Formula & Space group & Method & Average nearest-neighbor distance at the 3-coordinate As site [Å] \\
\hline
TiSiAs2O & Cm & PBEsol & 2.496 \\
B2NAs & C2/m & rev-vdW-DF2 & 2.157 \\